Simulation summary

[MACE-MPA-0 (machine-learned potential)] STe4Zn5 in #160: formation energy = -0.5 eV/atom
[MACE-MPA-0 (machine-learned potential)] CN2Nb3 in #59: formation energy = -0.8 eV/atom
[SevenNet-l3i5 (machine-learned potential)] Cd4Fe2Se3Te3 in Pm: formation energy = -0.3 eV/atom
[PBEsol] HfO8SiSn2 in #35: formation energy = -2.4 eV/atom